DFT results

crystal, case, functional, remark, axial ¹⁸¹Ta hyperfine coupling b (A∥ = a + 2b) [MHz]
monoclinic zirconia, "(Ta(Zr)–O(i)) defect complex, charge 0, spin 1/2, about C1 symmetry, nucleus: Ta with 7 O at 1.94 to 2.31 Å, part of the defect, 3.73 Å from the atom with the most spin", PBEsol on HSE06 geometries, transition-metal guests' couplings missed their lab check; this charge is never the stable one; the isotropic part lacks core polarization, -0.25